- Ge5Si (P31m), P substituting for Si, 1 in 6: DFT (r2SCAN) (remark: doubtful) ΔE_sub 0.40 eV
- Al8Mo3 (C2/m), Si_Al (site 2 of 4), substitution level 1/24: DFT-PBEsol ΔE_sub 0.14 eV
- FeSeO3F (P2_1/c), S_O (site 1 of 3), substitution level 1/24: MS-PBEl (remark: not the ground state; doubtful: it includes the strain energy of another functional's geometry) ΔE_sub 2.50 eV
- Ga2ZnPt2 (P-3m1), Ag_Zn, substitution level 1/6: DFT (r2SCAN) ΔE_sub 1.15 eV